Computed values

HfRu2IrO8 in P2/m, no. 10 / SevenNet-l3i5 (machine-learned potential) / volume 11.3 Å3/atom
Al2PAs in R3m / PBE+D3 (remark: without LO-TO splitting) / highest Γ-point phonon frequency 420 cm^-1
ordered Cd0.5Zn0.5O in P3m1, no. 156 / DFT-PBEsol / length of lattice vector a 3.372 Å / unit-cell parameter c 16.82 Å / mass density 6.308 g/cc / nearest-neighbor distance averaged over all atoms 2.027 Å
Zn2SnGeO6 in R3 / DFT-PBEsol / calculated smallest direct gap 2.150 eV